AgInZr2 in No. 65 / r2SCAN / crystallographic density D_x 8.056 g/cc / mean nearest-neighbour distance 2.975 Å / unit cell dimension a 5.949 Å / lattice parameter b 8.650 Å / unit cell dimension c 3.245 Å / Ag-site bond length averaged over the 12 nearest neighbours 3.094 Å
Fe2Si2Y in No. 69 / PBEsol / crystallographic density D_x 5.893 g/cc / mean nearest-neighbour distance 2.402 Å / mean separation ⟨d⟩ between silicon and its 5 closest neighbors 2.301 Å
scandium monoselenide (ScSe) in No. 216 / r2SCAN / crystallographic density D_x 3.774 g/cc / mean nearest-neighbour distance 2.607 Å / unit cell dimension a 6.020 Å / shortest interatomic distance involving Sc 2.607 Å
Pb2S2SeSn2Te in No. 47 / r2SCAN / crystallographic density D_x 6.756 g/cc / mean nearest-neighbour distance 3.010 Å / unit cell dimension a 4.293 Å / lattice parameter b 6.157 Å / unit cell dimension c 8.578 Å / mean separation ⟨d⟩ between selenium and its 6 closest neighbors 3.001 Å
In2Ir in No. 189 / PBEsol / crystallographic density D_x 12.27 g/cc / mean nearest-neighbour distance 2.763 Å / unit cell dimension a 7.368 Å / unit cell dimension c 3.644 Å / d_avg (In site to first-shell neighbours) 3.080 Å
HfPb2GeO8 in Cmm2 / r2SCAN / crystallographic density D_x 8.868 g/cc / mean nearest-neighbour distance 1.993 Å / unit cell dimension a 6.769 Å / lattice parameter b 6.776 Å / unit cell dimension c 6.479 Å / Pb-site bond length averaged over the 6 nearest neighbours 2.170 Å
Hf2PdN in P63/mmc / r2SCAN / crystallographic density D_x 13.05 g/cc / mean nearest-neighbour distance 2.396 Å / unit cell dimension a 3.184 Å / unit cell dimension c 13.84 Å / Hf-site bond length averaged over the 3 nearest neighbours 2.247 Å
CaZn3V2O8 in R-3m / r2SCAN / crystallographic density D_x 4.959 g/cc / mean nearest-neighbour distance 1.906 Å / unit cell dimension a 6.027 Å / unit cell dimension c 14.88 Å / mean separation ⟨d⟩ between calcium and its 6 closest neighbors 2.242 Å / mean separation ⟨d⟩ between zinc and its 6 closest neighbors 2.134 Å
Ba2TaNbO7 in Cm / r2SCAN / crystallographic density D_x 4.877 g/cc / mean nearest-neighbour distance 1.992 Å / unit cell dimension a 7.980 Å / lattice parameter b 10.53 Å / unit cell dimension c 5.463 Å / ∠(a, c) of the conventional cell 101.6 °
Mo3TaZr2 in No. 10 / r2SCAN / crystallographic density D_x 10.09 g/cc / mean nearest-neighbour distance 2.762 Å / unit cell dimension a 2.925 Å / lattice parameter b 4.441 Å / unit cell dimension c 8.254 Å / ∠(a, c) of the conventional cell 92.14 °
Pb3SnS2Se2 in R-3m / HSE06 / crystallographic density D_x 7.285 g/cc / mean nearest-neighbour distance 3.000 Å / unit cell dimension a 4.264 Å / unit cell dimension c 41.79 Å / Sn-site bond length averaged over the 6 nearest neighbours 2.939 Å
Ta3Zr5 in No. 123 / r2SCAN / crystallographic density D_x 9.864 g/cc / mean nearest-neighbour distance 2.959 Å / unit cell dimension a 3.450 Å / unit cell dimension c 14.13 Å / Zr-site bond length averaged over the 8 nearest neighbours 3.046 Å